Within DFT-PBE, GeSiN<sub>2</sub>O (space group No. 8) (under uniaxial strain of -1.5% in the [010] direction) is found to have a mean electron effective mass of 0.45 m_e.